| Formula | Space group | Method | Remark | Formation energy referenced to the Imm2 phases of Ga$_3$PAs$_2$ and In$_3$PAs$_2$ [meV atom⁻¹] |
|---|---|---|---|---|
| InGa$_2$PAs$_2$ | Imm2 | r2SCAN+rVV10 | doubtful: it includes the strain energy of another functional's geometry | 7.614 |